Computed values

* cubic Si (silicon) (Fd-3m, cubic), interstitial Cu at the Frank partial of interstitial type, Burgers vector 1/3⟨111⟩, line along ⟨110⟩, fault plane (111), core structure: 5/7 ring, with every atom fourfold, one defect per 15.4 Å of line: HSE06 on r²SCAN geometries (remark: the same calculation in r2SCAN missed its lab check) binding energy to the dislocation (positive if they attract, charge +1) 0.49 eV, binding energy to the dislocation (positive if they attract, charge 0) 0.80 eV
* amorphous SiO2 film surface with an areal OH density of 4.1/nm², reaction O-H* + WCl5 → O-WCl4* + HCl at a full inhibitor layer of acetic acid (bound by AcOH + OH* → C2H3O2* + H2O; 3.4 per nm²), less one molecule per cell,, 1.45 nm² cell: r²SCAN+rVV10 (remark: not checked against measurements; an unconfirmed saddle; one patch of a glass that a learned potential made; the slab has a lower form) transition-state energy (relative to the separated reactants) 0.10 eV, activation barrier (from the adsorbed state) 1.39 eV, shift of the transition-state energy by the inhibitor (inhibited less uninhibited surface, each at its best site) 0.65 eV
* NiSi(010) (bare, space group Pnma, shortest axis b), reaction HfCl4 → HfCl3* + Cl* at a full inhibitor layer of (dimethylamino)trimethylsilane (bound by SiMe3(NMe2) → SiC5H14N* + ½ H2; 0.9 per nm²), 1.13 nm² cell, gas at 10 Pa: transition-state theory on optB88-vdW//r²SCAN+rVV10 (remark: not checked against measurements; the slab has a lower form; with estimated vibrations) Arrhenius activation energy of the reaction from the adsorbed state (250 °C) 0.46 eV, log10 of the rate constant of the reaction from the adsorbed state in s⁻¹ (250 °C) 8.7, log10 of the reverse rate constant in s⁻¹ (250 °C) 8.5, log10 of the forward rate per site in s⁻¹, ignoring the reverse reaction (250 °C) 4.1
* neutral Ni atom interacting with a neutral Cd atom in vacuum, lowest electronic state found, relative to the separate atoms: scalar-relativistic PBE0 (remark: not checked against measurements) interaction energy (2.2 Å apart) -0.151 eV, interaction energy (2.4 Å apart) -0.539 eV
* Si-O hydrolysis step in acidic wet etching of SiO2 (modeled by the Si(OH)2F-OSi(OH)3 cluster) with aqueous H3O⁺, 3 further explicit waters, etchant at 1 mol/L, associative path: ωB97M-V/C-PCM//B3LYP-D4 (remark: this method missed its lab check; probably too high, as the hydronium must stay beside the bond) Gibbs energy barrier at 25 °C (largest rise from the reactants or any minimum reached first) 85.6 kJ/mol, log10 of the Eyring rate per bond in s⁻¹ (25 °C, 1 mol/L of etchant) -2.2
* gas-phase dissociation Co(allyl)(CO)3 → Co(allyl)(CO)2 + CO: B2GP-PLYP-D3(BJ)//ωB97X-D3(BJ) (remark: not checked against measurements) bond dissociation energy at 0 K 1.61 eV
* Nb(110) whose terrace holds 0.8 F atoms per nm², etch step *NbF + *F → NbF2(g) (the Nb is an adatom, and takes F from the terrace), 1.23 nm² cell: transition-state theory on rev-vdW-DF2//r²SCAN+rVV10 (remark: not checked against measurements; a higher saddle may lie on the way; the products lie above the transition state) log10 of the rate constant of crossing the barrier in s⁻¹ (25 °C) 6.2, log10 of the rate constant of crossing the barrier in s⁻¹ (250 °C) 9.0, log10 of the rate constant of crossing the barrier in s⁻¹ (600 °C) 10.5
* prereaction complex for gas-phase formation of Nb(HCOO)F4 and HF from NbF5 and HCOOH by protonolysis, singlet: ωB97M-V//ωB97X-D3(BJ) (remark: not checked against measurements) enthalpy at 298 K relative to the separated reactants -97.9 kJ/mol
* (112) facet of tetragonal MoSi2, Si-terminated, with adsorbed C6H6, 1.24 nm² cell: rev-vdW-DF2 (remark: not checked against measurements) mean adsorption energy per adsorbate (negative if bound) (0.8 per nm²) -0.87 eV, mean adsorption energy per adsorbate (negative if bound) (1.6 per nm²) -0.75 eV
* In-Ga-Zn oxide (amorphous, 1:1:2 metal atomic ratio), O atom (bonded to 1 In, 1 Ga and 2 Zn; 3.00 Å from the defect) at an O vacancy (charge +2; the missing O was bonded to 1 In, 1 Ga and 2 Zn; nearest metals Zn at 2.4 Å, In at 2.5 Å, Zn at 2.7 Å, Zn at 2.9 Å and Ga at 3.0 Å): r2SCAN meta-GGA (remark: such values missed their lab check; a learned potential made the glass; includes a lasting rearrangement of the glass) quadrupole coupling C_Q of ¹⁷O 2.84 MHz, field-gradient asymmetry η 0.25
* added Cu atom in borophosphosilicate glass, 3 B + 2 P per 14 Si, charge 0, mean over cells' lowest sites: r²SCAN+rVV10 on r²SCAN geometries (remark: not checked against measurements; the glass is a bond-switching model) solution energy (against bulk Cu) 2.81 eV, solution energy (against a free Cu atom) -1.32 eV
* neutral Sr atom interacting with a neutral Pd atom in vacuum, lowest electronic state found, head-on collision, by centre-of-mass energy: scalar-relativistic LDA (remark: not checked against measurements) distance of closest approach (at 1 eV) 1.787 Å, distance of closest approach (at 3 eV) 1.716 Å, distance of closest approach (at 10 eV) 1.569 Å, distance of closest approach (at 30 eV) 1.376 Å, distance of closest approach (at 100 eV) 1.130 Å, distance of closest approach (at 300 eV) 0.908 Å
* HF-covered rutile TiO2(110) (7.8 HF/nm², initially bare), 1.15 nm² cell: RPBE//r²SCAN+rVV10 (remark: a rebuilt layer, which a real surface needn't reach; sensitive to the slab's thickness) shift of the vacuum level from the unmodified surface (against the potential deep in the slab) -0.01 eV
* gaseous Pd(OH), name: hydroxopalladium: ωB97X-D3(BJ) Hirshfeld charge on the Pd atom 0.41 e, Hirshfeld charge on the hydroxo ligand -0.41 e, Hirshfeld spin population on the Pd atom 0.84, Hirshfeld spin population on the hydroxo ligand 0.16
* a-InGaO (In:Ga = 1:1), Ga atom (neighbours O at 1.83, 1.84 and 1.88 Å; H at 1.58 Å; nearest metal Ga at 2.97 Å; 1.58 Å from the defect) at an O vacancy holding one H (charge 0; as H on metal; the missing O was bonded to 2 In and 1 Ga; nearest metals Ga at 1.8 Å, In at 2.3 Å, In at 2.6 Å, In at 3.7 Å and In at 3.7 Å): HSE06 on r²SCAN geometries (remark: not checked against measurements; a learned potential made the glass; it may ionize in a larger cell; this method's Ga and In couplings were 30 to 70% too small in two measured radicals; the isotropic part lacks core polarization; this form is never the stable one in HSE06) isotropic ⁶⁹Ga hyperfine coupling 174 MHz, principal ⁶⁹Ga hyperfine value (smallest in size) 167 MHz, principal ⁶⁹Ga hyperfine value (middle in size) 167 MHz, principal ⁶⁹Ga hyperfine value (largest in size) 188 MHz
* single CO2 molecule on free-standing 1L h-BN with a triangular N-centred four-atom vacancy whose 6 edge atoms are replaced by O: transition-state theory on rev-vdW-DF2 on r²SCAN+rVV10 geometries (remark: not checked against measurements; rough, by a factor of ten or more; no tunnelling) log10 of the rate of crossing the barrier through the sheet in s⁻¹ (per opening, from the gas at 1 bar, 25 °C) -3.8, log10 of the rate of crossing the barrier through the sheet in s⁻¹ (per opening, from the gas at 1 bar, 400 °C) 1.3